First-principles data

At the HSE06, as a correction to r²SCAN level, strontium metatantalate(201) (space group Pnma) shows an E_vac − EC (HSE06) of 2.38 eV and an IP (HSE06) of 7.21 eV.
At the HSE06, as a correction to r²SCAN+rVV10 level, Cu2ZnSiSe2S2(100) (space group C2) shows an E_vac − EC (HSE06) of 3.14 eV.
At the HSE06, as a correction to r²SCAN level, NaPb2BiO6(10-10) (space group R3) shows an E_vac − EC (HSE06) of 4.81 eV and an ionisation energy (IE) of the most stable crystal face calculated with HSE06 of 6.39 eV.
At the HSE06, as a correction to r²SCAN level, the (100) surface of neodymium orthoferrite (NdFeO3) (remark: 4f levels left out) shows an E_vac − EC (HSE06) of 3.09 eV and an IP (HSE06) of 6.72 eV.
According to HSE06, as a correction to r²SCAN, the (121) surface of SmInO3 (space group Pnma) (remark: 4f levels left out) has an E_vac − EC (HSE06) of 3.06 eV and an ionisation energy (IE) of the most stable crystal face calculated with HSE06 of 7.33 eV.
According to HSE06, as a correction to r²SCAN, huntite-type lanthanum scandium borate(10-11) has an E_vac − EC (HSE06) of 1.31 eV and an IP (HSE06) of 7.69 eV.
At the HSE06, as a correction to r²SCAN level, La4Ti3O12(0001) (space group R-3) shows an E_vac − EC (HSE06) of 1.48 eV and an IP (HSE06) of 6.13 eV.
At the HSE06, as a correction to r²SCAN level, Cu2InAlSe2S2(100) (space group P1) shows an E_vac − EC (HSE06) of 4.18 eV and an ionisation energy (IE) of the most stable crystal face calculated with HSE06 of 5.95 eV.
According to HSE06, as a correction to r²SCAN, beta-bismuth tetratitanate(110) has an E_vac − EC (HSE06) of 3.27 eV and an IP (HSE06) of 6.84 eV.
According to HSE06, as a correction to r²SCAN, the (100) surface of CaMnO3 (space group Pnma) has an E_vac − EC (HSE06) of 5.05 eV and an IP (HSE06) of 7.65 eV.
At the HSE06, as a correction to r²SCAN level, the (121) surface of SmCrO3 (space group Pnma) (remark: 4f levels left out) shows an E_vac − EC (HSE06) of 2.18 eV and an IP (HSE06) of 6.59 eV.
According to HSE06, as a correction to r²SCAN, Sm2OS2(011) (space group P2_1/c) (remark: about 0.8 eV more on a face of like energy; 4f levels left out) has an E_vac − EC (HSE06) of 2.45 eV and an ionisation energy (IE) of the most stable crystal face calculated with HSE06 of 5.82 eV.
According to HSE06, as a correction to r²SCAN, the (101) surface of TmAgMo2O8 (space group P4/nnc) (remark: 4f levels left out) has an E_vac − EC (HSE06) of 4.71 eV and an ionisation energy (IE) of the most stable crystal face calculated with HSE06 of 8.99 eV.
At the HSE06, as a correction to r²SCAN level, 6H-Ba4Ta2O9(0001) (space group P6_3/m) shows an E_vac − EC (HSE06) of -1.39 eV and an ionisation energy (IE) of the most stable crystal face calculated with HSE06 of 4.26 eV.
According to HSE06, as a correction to r²SCAN, the (210) surface of fresnoite (Ba2TiSi2O8) (remark: from the mean of two faces 2.0 eV apart; about 0.8 eV less on a face of like energy; a learned potential puts a cut that couldn't be used 0.43 J/m² lower) has an E_vac − EC (HSE06) of 1.57 eV and an IP (HSE06) of 7.42 eV.
At the HSE06, as a correction to r²SCAN level, holmium orthotantalate(010) (space group C2/c) (remark: 4f levels left out) shows an E_vac − EC (HSE06) of 2.97 eV and an IP (HSE06) of 8.68 eV.
According to HSE06, as a correction to r²SCAN, Sr2MgTeO6(110) (space group C2/m) (remark: about 2.2 eV more on a face of like energy) has an E_vac − EC (HSE06) of 0.72 eV and an IP (HSE06) of 5.45 eV.
At the HSE06, as a correction to r²SCAN level, the (0001) surface of LaHfSbO6 (space group P312) (remark: about 2.1 eV more on a face of like energy) shows an E_vac − EC (HSE06) of 0.89 eV and an IP (HSE06) of 6.16 eV.
According to HSE06, as a correction to r²SCAN, orthorhombic lanthanum orthoborate(101) has an E_vac − EC (HSE06) of -0.05 eV and an IP (HSE06) of 6.62 eV.
At the HSE06, as a correction to r²SCAN level, ordered Hf0.5Zr0.5O2(11-1) (space group P2_1/c) shows an E_vac − EC (HSE06) of 3.00 eV and an IP (HSE06) of 8.42 eV.
At the HSE06, as a correction to r²SCAN level, Ge2ON2(110) (space group Cmc2_1) shows an E_vac − EC (HSE06) of 3.46 eV and an ionisation energy (IE) of the most stable crystal face calculated with HSE06 of 7.91 eV.
According to HSE06, as a correction to r²SCAN, the (110) surface of thortveitite (scandium pyrosilicate) has an E_vac − EC (HSE06) of 2.30 eV and an IP (HSE06) of 8.68 eV.
At the HSE06, as a correction to r²SCAN level, delafossite copper(I) gallium oxide(01-12) shows an E_vac − EC (HSE06) of 3.35 eV and an ionisation energy (IE) of the most stable crystal face calculated with HSE06 of 5.80 eV.
According to HSE06, as a correction to r²SCAN, Nd3FeO6(110) (space group Cmc2_1) (remark: 4f levels left out) has an E_vac − EC (HSE06) of 1.31 eV and an IP (HSE06) of 5.59 eV.
At the HSE06, as a correction to r²SCAN level, the (10-1) surface of two-layer pseudowollastonite (monocalcium silicate) (space group C2/c) shows an E_vac − EC (HSE06) of 1.98 eV and an ionisation energy (IE) of the most stable crystal face calculated with HSE06 of 8.50 eV.
At the HSE06, as a correction to r²SCAN level, RbSrCl3(0001) (space group R-3) shows an E_vac − EC (HSE06) of 0.69 eV and an ionisation energy (IE) of the most stable crystal face calculated with HSE06 of 7.26 eV.
According to HSE06, as a correction to r²SCAN, cubic calcium metatantalate(100) (remark: the crystal distorts in a learned potential) has an E_vac − EC (HSE06) of 3.79 eV and an ionisation energy (IE) of the most stable crystal face calculated with HSE06 of 7.78 eV.
According to HSE06, as a correction to r²SCAN, ilmenite-type zinc metasilicate(0001) (space group R-3) has an E_vac − EC (HSE06) of 0.94 eV and an ionisation energy (IE) of the most stable crystal face calculated with HSE06 of 6.88 eV.
At the HSE06, as a correction to r²SCAN level, ilmenite cadmium metastannate(0001) (space group R-3) shows an E_vac − EC (HSE06) of 4.27 eV and an ionisation energy (IE) of the most stable crystal face calculated with HSE06 of 7.11 eV.
At the HSE06, as a correction to r²SCAN level, the (100) surface of Cu3TaTe4 (space group P-43m) shows an E_vac − EC (HSE06) of 2.98 eV and an ionisation energy (IE) of the most stable crystal face calculated with HSE06 of 4.84 eV.
According to HSE06, as a correction to r²SCAN, ilmenite-type sodium niobium oxide(0001) has an E_vac − EC (HSE06) of 0.65 eV and an ionisation energy (IE) of the most stable crystal face calculated with HSE06 of 6.41 eV.
At the HSE06, as a correction to r²SCAN level, TlBO3(10-14) (space group R-3c) shows an E_vac − EC (HSE06) of 5.66 eV and an IP (HSE06) of 7.96 eV.